ZrSiTe in P4/nmm, No. 129 | r²SCAN | ρ (I ∥ a) at 300 K: 13 μΩ cm | electrical resistivity along the c axis at 300 K: 160 μΩ cm
Sr5Rh14B10 in Fmmm, No. 69 | GGA-PBEsol | ρ (I ∥ a) at 300 K: 17 μΩ cm | resistivity ρ_b at T = 300 K: 22 μΩ cm | electrical resistivity along the c axis at 300 K: 34 μΩ cm
YMnC2 in Cmcm, No. 63 | GGA-PBEsol | ρ (I ∥ a) at 300 K: 20 μΩ cm | resistivity ρ_b at T = 300 K: 83 μΩ cm | electrical resistivity along the c axis at 300 K: 32 μΩ cm
TmCu2Ge2 in I4/mmm, No. 139 | r²SCAN | ρ (I ∥ a) at 300 K: 12 μΩ cm | electrical resistivity along the c axis at 300 K: 16 μΩ cm
YRhSn in P-62m, No. 189 | PBEsol + spin-orbit coupling | ρ (I ∥ a) at 300 K: 81 μΩ cm | electrical resistivity along the c axis at 300 K: 45 μΩ cm
Mo3P in I-42m, No. 121 | r²SCAN | ρ (I ∥ a) at 300 K: 170 μΩ cm | electrical resistivity along the c axis at 300 K: 120 μΩ cm
Mg14ZnIn in P4/mmm, No. 123 | r²SCAN | ρ (I ∥ a) at 300 K: 6.3 μΩ cm | electrical resistivity along the c axis at 300 K: 6.4 μΩ cm
Ca2NiPdZn in Imm2, No. 44 | r²SCAN | ρ (I ∥ a) at 300 K: 7.9 μΩ cm | resistivity ρ_b at T = 300 K: 15 μΩ cm | electrical resistivity along the c axis at 300 K: 14 μΩ cm
Pd4Au3In in I4/mmm, No. 139 | r²SCAN | ρ (I ∥ a) at 300 K: 4.9 μΩ cm | electrical resistivity along the c axis at 300 K: 4.9 μΩ cm
Sc3Mg4Al in Immm, No. 71 | r²SCAN | ρ (I ∥ a) at 300 K: 24 μΩ cm | resistivity ρ_b at T = 300 K: 25 μΩ cm | electrical resistivity along the c axis at 300 K: 39 μΩ cm
BaAuZn2Ge in I4mm, No. 107 | PBEsol + spin-orbit coupling | ρ (I ∥ a) at 300 K: 23 μΩ cm | electrical resistivity along the c axis at 300 K: 17 μΩ cm
sudburyite (PdSb) | r²SCAN | ρ (I ∥ a) at 300 K: 14 μΩ cm | electrical resistivity along the c axis at 300 K: 16 μΩ cm